[HSE06] beta-Si3N4, As_N center, on N bonded to 3 Si at 1.74 Å on average, magnetization 0 μB per cell at charge 0 and 1 μB per cell at charge -1 (remark: one charge is never the lowest (negative U); such values missed their lab check): Franck–Condon energy E_FC in final charge state 0, from the ground-state geometry of initial charge state -1 = 1.87 eV, Huang–Rhys S of the final charge state 0 after a vertical transition at the geometry of charge state -1 = 39, effective phonon energy ħΩ in charge state 0, along the 0/-1 configuration coordinate = 44 meV, effective phonon energy ħΩ in charge state -1, along the 0/-1 configuration coordinate = 45 meV, PL FWHM (0 K, hole capture, initial charge -1) = 0.74 eV
[HISS] GaN, H_i-V_Ga pair, net spin moment: 1 μB for charge -1, 0 μB for charge -2 (remark: such values missed their lab check): Franck–Condon energy E_FC in final charge state -1, from the ground-state geometry of initial charge state -2 = 0.71 eV, Huang–Rhys S of the final charge state -1 after a vertical transition at the geometry of charge state -2 = 17, effective phonon energy ħΩ in charge state -1, along the -1/-2 configuration coordinate = 38 meV, Franck–Condon energy E_FC in final charge state -2, from the ground-state geometry of initial charge state -1 = 0.75 eV, Huang–Rhys S of the final charge state -2 after a vertical transition at the geometry of charge state -1 = 17, effective phonon energy ħΩ in charge state -2, along the -1/-2 configuration coordinate = 41 meV
[DD-r2SCAN] m-HfO2, V_O-Nb_Hf pair, 3-fold Hf-coordinated O site, mean distance 2.08 Å, total magnetic moment 1 μB for q = -2 and 2 μB for q = -3, metastable configuration for q = -2 (remark: a lower electronic state was found; the spin is unsure; such values missed their lab check): Franck–Condon energy E_FC in final charge state -2, from the ground-state geometry of initial charge state -3 = 0.80 eV, Huang–Rhys S of the final charge state -2 after a vertical transition at the geometry of charge state -3 = 22, effective phonon energy ħΩ in charge state -2, along the -2/-3 configuration coordinate = 28 meV, Franck–Condon energy E_FC in final charge state -3, from the ground-state geometry of initial charge state -2 = 0.80 eV, Huang–Rhys S of the final charge state -3 after a vertical transition at the geometry of charge state -2 = 22, effective phonon energy ħΩ in charge state -3, along the -2/-3 configuration coordinate = 28 meV
[DD-r2SCAN] Si, Cu_Si center, net spin moment: 1 μB for charge 0, 0 μB for charge -1 (remark: the spin is unsure; a lower electronic state was found; such values missed their lab check): Franck–Condon energy E_FC in final charge state 0, from the ground-state geometry of initial charge state -1 = 0.11 eV, Huang–Rhys S of the final charge state 0 after a vertical transition at the geometry of charge state -1 = 8.1, effective phonon energy ħΩ in charge state 0, along the 0/-1 configuration coordinate = 13 meV, Franck–Condon energy E_FC in final charge state -1, from the ground-state geometry of initial charge state 0 = 0.24 eV, Huang–Rhys S of the final charge state -1 after a vertical transition at the geometry of charge state 0 = 13, effective phonon energy ħΩ in charge state -1, along the 0/-1 configuration coordinate = 18 meV
[r²SCAN] α-quartz SiO2 in P3_221, V_O-P_Si pair, net magnetization 0 μB (q = +1), 1 μB (q = 0), metastable geometry for q = 0 (remark: such values missed their lab check): Franck–Condon energy E_FC in final charge state +1, from the ground-state geometry of initial charge state 0 = 2.08 eV